- Mg2Pd5Pt (space group Pbam): DFT-r2SCAN perceptual lightness L* 81, CIE a* -1, b* coordinate in CIELAB colour space 0.00, colour coordinate C* (CIELAB) 1
- Cu3Ag (space group C2/m, no. 12): DFT-r2SCAN ρ × λ (worst axis) 8.58 ×10⁻¹⁶ Ω m²
- TlCuVCl5 (space group C2/c, no. 15): r2SCAN+U+rVV10 nearest-neighbour Cu–Cl distance 2.29 Å, nearest-neighbour V–Cl distance 2.38 Å, nearest-neighbour Tl–Cl distance 3.06 Å
- SrRh12B6 (space group R-3m, no. 166): DFT-r2SCAN perceptual lightness L* 80, CIE a* 2, b* coordinate in CIELAB colour space 1, colour coordinate C* (CIELAB) 2
- UH2I2Cl2 (space group C2/m): r2SCAN+rVV10 n-type DOS effective mass 11 m₀, CB effective density of states at room temperature 8.8e+20 cm^-3, separation between the lowest conduction band and the next one of the same spin 0.02 eV, opposite-spin CB edge relative to the overall CB minimum 0.73 eV, mh 3.6 m₀, density-of-states mass md* for holes 4.4 m₀
- Nb3As (space group P4_2/n, no. 86): DFT-r2SCAN unscreened free-electron (Drude) plasma energy 1.95 eV, energy of the lowest-lying plasmon 21.35 eV, solar energy absorption of an opaque layer 39 %, visible light transmission (VLT) through a 10 nm film 18 %, bandwidth of hyperbolic dispersion 0.00 eV, average interband ε₂ between 800 and 2500 nm 53
- AgOsF6 (space group R-3): DFT-r2SCAN per-atom electron population of the occupied Ag(4d) states 9.9, Ag 4d-band center vs. VBM (occupied states) -0.85 eV, per-atom electron population of the occupied Os(5d) states 5.0, Os 5d-band center vs. VBM (occupied states) -4.77 eV, per-atom electron population of the occupied F(2p) states 5.5, F 2p-band center vs. VBM (occupied states) -4.63 eV
- InCrO4 (space group Cmcm, no. 63): r2SCAN+U C44 49.4 GPa, C55 53.6 GPa, C66 32.2 GPa
- C24H26N8 (space group P-1, no. 2): r2SCAN+rVV10 per-atom electron population of the occupied C(2p) states 2.7, C 2p-band center vs. VBM (occupied states) -5.05 eV, per-atom electron population of the occupied H(1s) states 0.7, H 1s-band center vs. VBM (occupied states) -5.22 eV, per-atom electron population of the occupied N(2p) states 3.3, N 2p-band center vs. VBM (occupied states) -3.82 eV
- Rb4Ce3SbSe8 (space group R-3m): r2SCAN+rVV10 Ce-site μ_spin magnitude (incl. SOC) 1.00 μB, net spin magnetic moment including spin–orbit interaction 0.99 μB per formula unit
- RbKThBr6 (space group P-31c, no. 163): r2SCAN+rVV10 mean Rb Bader volume 29.6 Å^3, mean K Bader volume 22.3 Å^3, mean Th Bader volume 21.2 Å^3, mean Br Bader volume 45.3 Å^3
- Ti6Al2O (space group P-3m1, no. 164): DFT-r2SCAN volume-normalised absorption cross-section of a small spherical particle in water over 400–700 nm 15 μm²/μm³, volume-normalised absorption cross-section of a small spherical particle in water over 700–1350 nm 4.7 μm²/μm³